Computed values

compound  theory  remark  result
the reaction CH2C(C)C(C)CH2O* → CH2C(C)C(C)CH2* + O* on Ru(0001)  harmonic transition-state theory on rev-vdW-DF2  this method missed its lab check on barriers  log10(k_f/s⁻¹) at 200 °C 8.6; log10(k_f/s⁻¹) at 300 °C 9.4; log10(k_f/s⁻¹) at 400 °C 10.0; log10 of the reverse rate constant in s⁻¹ at 300 °C, per site at unit coverages -1.6
cyclo[CH(CH2CH3)CH2CH2CH2CH2]* + * → cyclo[C(CH2CH3)CH2CH2CH2CH2]* + H* over Mo(110)  harmonic transition-state theory on rev-vdW-DF2  this method missed its lab check on barriers  log10(k_f/s⁻¹) at 200 °C 5.2; log10(k_f/s⁻¹) at 300 °C 6.4; log10(k_f/s⁻¹) at 400 °C 7.2; log10 of the reverse rate constant in s⁻¹ at 300 °C, per site at unit coverages 3.9; log10 of the probability of reaction per surface impingement from the gas at 300 °C -3.6